{"compound": "Ti₃VSiC₂", "space_group": "Cmcm, no. 63", "system": "cell parameters taken from HfTi₃SiC₂", "method": "WC", "calculated band gap E_g [eV]": 0.0}
{"compound": "Cr₃Au₅", "space_group": "Cmmm, no. 65", "system": "under 6 GPa", "method": "SOGGA", "remark": "not the ground state", "near-Fermi-level density of states (DOS, window half-width ≈ 0.2 eV) [states/eV per atom]": 0.822, "spin polarization P close to the Fermi level [%]": 47.18, "largest atomic spin magnetic moment [Bohr magnetons]": 3.565}